{"formula": "Ti48Si12C40 with an amorphous structure", "case": "melt-quenched", "xc": "r2SCAN on PBEsol geometries", "remark": "some light atoms bonded to each other; a learned potential made the glass", "estimated proportion of the projected density of states (PDOS) at E_F due to Ti [%]": 90, "estimated proportion of the projected density of states (PDOS) at E_F due to Si [%]": 2, "estimated proportion of the projected density of states (PDOS) at E_F due to C [%]": 7}